Calculated properties

The reaction HfCp(NMe2)3 → C11H22HfN3* + H* (by C-H scission; HfCp(NMe2)3 = (cyclopentadienyl)tris(dimethylamido)hafnium) at a full inhibitor layer of 1,3-dimethylimidazol-2-ylidene (bound by IMe → C5H7N2* + ½ H2; 3.8 per nm²), less one molecule per cell, on bare Ru(0001) (1.57 nm² cell, gas at 10 Pa) was studied in transition-state theory on optB88-vdW//r2SCAN+rVV10 (remark: not checked against measurements; with estimated vibrations), where its Arrhenius activation energy for reaction from the adsorbed state (250 °C) equals 1.41 eV, its log10 of the forward rate constant from the adsorbed state (s⁻¹) at 250 °C equals -5.2 and its lg of the reactive collision probability at the surface at 250 °C equals -12.8.
Within r²SCAN, O at the Σ5 symmetric tilt grain boundary on the (310) plane with [001] tilt axis in fcc Rh (most energetically favourable interstice, solute density of one atom per 0.91 nm²) (remark: this method missed its lab check) is found to have a ΔE_seg from a bulk Rh interstitial site (negative = attractive) of -1.35 eV.
Within r2SCAN+rVV10, polar orthorhombic (Pca21) HfO2 with La on 6.25% of the cation sites and compensating vacancies on 1.56% of the O sites ((111) film at 0% biaxial strain, one quasi-random Hf30La2O63 cell) is found to have a V per cation of 33.81 Å³, a ⟨δ_polar⟩ of the anions from fluorite sites of 0.277 Å and a mean biaxial stress (tension positive) of 0.2 GPa.
the aqueous conversion of [Sc(C3H2O4)(H2O)4]⁺ (octahedral, singlet, ligand bound by 2 carboxyl O) to [Sc(C3H2O4)(H2O)5]⁺ (capped trigonal prismatic, singlet, ligand bound by 2 carboxyl O) (balanced by liquid water; ligand, in any protonation state: malonate) was studied in ωB97M-V/SMD//B3LYP-D4 with no outer waters (remark: not checked against measurements), where its change in standard Gibbs free energy at 25 °C equals 6.6 kJ/mol.
Within HSE06 (partly with r2SCAN force constants) + T-matrix and Boltzmann transport, Ce on Al's site in wurtzite AlN (space group P63mc) (charge +1, no free-carrier scattering, 1e20 defects/cm³) (remark: the same calculation in r2SCAN missed its lab check on dopants that give free carriers; the defect's scattering is probably a little low) is found to have a mean phonon relaxation rate due to defect scattering at 2 THz of 18 ns⁻¹, a mean phonon relaxation rate due to defect scattering at 3 THz of 730 ns⁻¹, a mean phonon relaxation rate due to defect scattering at 4 THz of 110 ns⁻¹, a mean phonon relaxation rate due to defect scattering at 6 THz of 78 ns⁻¹, a mean phonon relaxation rate due to defect scattering at 8 THz of 110 ns⁻¹ and a mean phonon relaxation rate due to defect scattering at 12 THz of 93 ns⁻¹.
The reaction O-H* + HfCp2Me2 → O-Hf(C5H5)2Me* + CH4 (HfCp2Me2 = bis(cyclopentadienyl)dimethylhafnium) at a full inhibitor layer of trimethoxy(propyl)silane (bound by Si(nPr)(OMe)3 + H* → SiC5H13O2* + CH4O; 2.8 per nm²), less one molecule per cell, on amorphous SiO2 with 4.1 OH per nm² (1.45 nm² cell, gas at 10 Pa) was studied in transition-state theory on ωB97M-V//r2SCAN+rVV10 (remark: not checked against measurements; one patch of a glass that a learned potential made; the slab has a lower form; with estimated vibrations), where its Arrhenius activation energy for reaction from the adsorbed state (250 °C) equals 0.84 eV, its log10 of the forward rate constant from the adsorbed state (s⁻¹) at 250 °C equals 2.8, its log10 of the reverse rate constant in s⁻¹ at 250 °C equals -14.0, its Ea,des of the gaseous product at 250 °C (Arrhenius) equals 0.29 eV, its log10[k_des(product) (s⁻¹)] at 250 °C equals 9.8 and its lg of the reactive collision probability at the surface at 250 °C equals -7.5.
Within DD-PBE0 on HSE06 geometries, a defect pair of a substitutional Ge impurity at the Ga site and a missing Ga atom (Ge_{Ga}–v_{Ga}) in wurtzite gallium mononitride (charge +1, spin 3/2, about C1 symmetry, nucleus: Ga with 4 N at 1.92 to 1.97 Å, 4.77 Å from the atom with the most spin) (remark: the ground state is unsure; the isotropic part lacks core polarization) is found to have a ⁶⁹Ga isotropic hyperfine coupling of -32.9 MHz and a b(⁶⁹Ga) (axial hf term, A∥ = a + 2b) of 0.25 MHz.
Within r2SCAN-D4//ωB97X-D3(BJ), the gas-phase dissociation GaH3(PMe3) → GaH2(PMe3) + H (remark: not checked against measurements) is found to have a D_0 of 3.32 eV.
An O atom (bonded to 1 In, 1 Ga and 2 Zn; 3.59 Å from the defect) at an O vacancy (charge 0; the missing O was bonded to 2 In and 1 Ga; nearest metals In at 1.7 Å, In at 2.1 Å, Ga at 2.4 Å, Ga at 3.1 Å and Ga at 3.4 Å) in melt-quenched amorphous InGaZnO4 (quench rate 270 K/ps) was studied in r²SCAN (remark: not checked against measurements; a learned potential made the glass; the structure isn't a minimum in HSE06; with the core hole its sign may differ), where its initial-state O 1s binding energy relative to the average for oxygen in the defect-free film equals -0.26 eV and its O 1s binding energy shift in the initial-state approximation, relative to the same atom without the defect equals 0.01 eV.
An O atom (bonded to 2 Ga and 1 Zn; 2.79 Å from the defect) at interstitial H (charge +1; as a hydroxyl; nearest metals Ga at 2.4 Å, In at 2.6 Å, Zn at 2.6 Å, Ga at 2.8 Å and In at 3.1 Å) in amorphous In-Ga-Zn oxide (In:Ga:Zn = 3:2:1) was studied in HSE06 on r2SCAN geometries (remark: such values missed their lab check; a learned potential made the glass), where its ¹⁷O QCC (C_Q) equals 4.37 MHz.
SiHCH3(a) → CH3(a) + SiH(a) on the tungsten (110) surface was studied in r2SCAN+rVV10//rev-vdW-DF2 (remark: the same calculation in rev-vdW-DF2 missed its lab check), where its activation barrier relative to the adsorbed reactant equals 1.17 eV.
a wurtzite-phase GaN(0001) layer between two palladium (111) contacts held at the same potential (8 cation layers, fcc palladium pseudomorphic to the film, single ferroelectric domain, abrupt junctions) was studied in r2SCAN+rVV10 (remark: not checked against measurements), where its out-of-plane electric field Ez inside the film (negative if antiparallel to P) equals -1.2 MV/cm.
Within r²SCAN, an O atom (bonded to 1 In, 1 Ga and 2 Zn; to 1 Ga and 2 Zn without the defect; 2.83 Å from the defect) at an O vacancy (charge +2; the missing O was bonded to 1 In, 1 Ga and 2 Zn; nearest metals Zn at 2.1 Å, Zn at 2.1 Å, In at 2.4 Å, Ga at 2.6 Å and In at 3.0 Å) in amorphous In-Ga-Zn-O (In:Ga:Zn = 2:1:3) (remark: such values missed their lab check; a learned potential made the glass) is found to have a ¹⁷O QCC (C_Q) of -2.18 MHz and an asymmetry parameter η of the electric field gradient tensor of 0.52.
The etch step (*Si)2(*SiCl)SiCl + HCl(g) → (*Si)2SiCl2 + *SiHCl (HCl breaking the Si-Si dimer bond) on dimer-reconstructed Si(100)-(2×1) surface with each dimer atom capped by one Cl (surface area of 1.18 nm² per cell) was studied in rev-vdW-DF2//r2SCAN+rVV10 (remark: not checked against measurements), where its E_ads before reaction (negative = bound) equals -0.14 eV and its E(product) − E(separated reactants) equals -0.04 eV.
Within ωB97M-V//ωB97X-D3(BJ), gaseous MoH2Cl2 (name: dichlorodihydridomolybdenum) is found to have a multiplicity of the most stable spin state of 3.
Within r2SCAN-D4//ωB97X-D3(BJ), the gas-phase dissociative ionization e⁻ + TiCpF2 → TiF2 + Cp⁺ + 2 e⁻ (remark: not checked against measurements) is found to have a thermochemical onset at 0 K of 12.30 eV.
NMe3 adsorbed on bare NiAl(110) (adsorbed without dissociation, 1.08/nm²) was studied in rev-vdW-DF2, where its shortest N-Al bond length between adsorbate and surface equals 2.22 Å.
aluminum at the commensurate interface between Cu(111) and the Ta-terminated (0001) surface of trigonal Ta2N (Γ = 1/0.72 atoms/nm², 13:9 interface supercell, twisted by 13.9°, Ta2N lattice strained -1.2% and -1.2%) was studied in r²SCAN (remark: this method missed its lab check; an idealized interface, with no sites tried inside the Ta2N; the conductor would break within itself first), where its Rice-Wang change in work of separation per solute atom, solute on the Ta2N fracture surface (negative if embrittling) equals 0.68 eV and its solute-induced change in the work of separation per unit area, with the solute left on the Ta2N fracture surface equals 0.15 J/m^2.
Within PW6B95-D3(BJ)//ωB97X-D3(BJ), the gas-phase silylation Cu(iPr-amd) + Si2H6 → Cu(SiH3) + SiH3N(C(CH3)(NCH(CH3)2))(CH(CH3)2) (iPr-amd: N,N'-diisopropylacetamidinate) (remark: not checked against measurements) is found to have an enthalpy of the singlet transition state relative to the separated reactants at 298 K of -46.9 kJ/mol.
Within r²SCAN, P substituting for Si at the (114)[1-10] symmetric tilt grain boundary in C11b WSi2 (one solute atom per 0.82 nm²) (remark: not checked against measurements) is found to have a Δ(2γ_int) per solute atom in the Rice-Wang model, solute at its most stable site on either fracture surface (negative = embrittling) of -0.82 eV, a ΔW_sep per unit area with the solute on its preferred fracture surface, at the most stable site of -0.16 J/m^2 and an energy to transfer the solute from a substitutional site in bulk WSi2 to its most stable site on either fracture surface of -1.48 eV.
Within HSE06 on r2SCAN geometries, an O atom (bonded to 3 In and 1 Zn; to 4 In and 1 Zn without the defect; 1.99 Å from the defect) at an O vacancy (charge +2; the missing O was bonded to 4 In; nearest metals In at 1.7 Å, In at 2.1 Å, In at 2.3 Å, In at 2.5 Å and Zn at 3.2 Å) in amorphous In-Ga-Zn-O (In:Ga:Zn = 5:1:6) (remark: such values missed their lab check; a learned potential made the glass; includes a lasting rearrangement of the glass) is found to have a ¹⁷O QCC (C_Q) of 1.84 MHz.
Within ωB97M(2)//PBE0-D3(BJ), the gas-phase reaction InBr3(AsH3) → InBr3 + AsH3 (remark: this method missed its lab check) is found to have a bond dissociation enthalpy at 298 K of 52.7 kJ/mol.
the rough (110) surface of CsCl-type IrAl with 0.25 ML of self-adatoms on random lattice sites (sample-averaged (N = 2), 101 Å² surface area per cell) was studied in r²SCAN (remark: not checked against measurements; a wider cell would probably scatter more), where its k∥-conserving fraction of electron reflection equals 0.72 and its probability of electron reflection into another band equals 0.15.
C at the coincidence interface of Mo(110) with N-terminated wurtzite AlN(000-1) (one solute atom per 0.84 nm², matched at 6:5 surface cells, rotated by 19.5°, AlN strained by 1.4% and -0.6%) was studied in r²SCAN (remark: not checked against measurements; an idealized interface, with no sites tried inside the AlN), where its bulk-to-free-surface segregation energy of an interstitial solute in molybdenum, onto the Mo fracture surface (negative ⇒ segregation favoured) equals -1.68 eV.